Compound; Space group; Case; Method; Remark; Result; lab value
WMn; Pm-3m; -; DFT-PBEsol; not the ground state; "crystal density 15.12 g cm⁻³; ⟨d_NN⟩ 2.573 Å; lattice parameter a 2.971 Å; minimum pair distance r_min around W sites 2.573 Å"; -
ordered CdSe0.5Te0.5; P-4m2, no. 115; -; Stillinger-Weber (force field); -; "Hill-averaged shear modulus G_H 24.34 GPa; Hill Young's modulus E_H 62.36 GPa; elastic stiffness constant C11 80.80 GPa; elastic stiffness constant C12 25.85 GPa; elastic stiffness constant C13 34.90 GPa; elastic stiffness constant C33 73.94 GPa"; -
Al5InP6; Cm, no. 8; on the lattice of GaAl5P6; rSCAN; doubtful; effective mass of electrons 0.34 m_e; -
YGe2NbO8; I-4, no. 82; -2% uniaxial strain along [100]; DFT-PBEsol; -; volume 10 Å^3/atom; -
ordered HfPtSe1.5S2.5; -; nanosheet, +0.75% biaxial strain in its plane; DFT-PBE; -; CBM depth below vacuum 4.7 eV; -
Mo3W2HfC6; P3m1, no. 156; -; DFT-PBE; -; volume 11 Å^3/atom; -
face-centered cubic Co; -; -; DFT-PBE; -; "lattice parameter a 3.526 Å; crystal density 8.929 g cm⁻³; ⟨d_NN⟩ 2.493 Å"; a = 3.554 Å (fcc, X-ray diffraction), density = 8.8 g/cm³ (fcc, 298 K)
Ga4Pb; P4/nbm, no. 125; -; r²SCAN+rVV10; -; average DOS within approximately ±0.2 eV of the Fermi level 0.428 states/eV per atom; -
ScLiS2; R-3m, no. 166; -3% biaxial strain in the (0001) plane, other dimensions held; WC; -; theoretical E_gap 1.0 eV; -
Cu2AsBr; R3m; -; PBE+D3; without LO-TO splitting; maximum zone-center phonon frequency (no LO-TO splitting) 282 cm-1; -
CrW3O12; P4mm, no. 99; at 4 GPa; PET-OMat-S (machine-learned potential); -; volume 14 Å^3/atom; -
Ac2ZnHg; Fm-3m; -; LAK; -; average DOS within approximately ±0.2 eV of the Fermi level 1.014 states/eV per atom; -